{"compound": "Ca2Al3GaTe8", "space_group": "C2", "method": "PET-OMAD-S (machine-learned potential)", "remark": "doubtful: it relaxed to a cell whose proportions differ from the given one's by over 8%; without LO-TO splitting", "maximum zone-center phonon frequency (no LO-TO splitting) [cm⁻¹]": 338}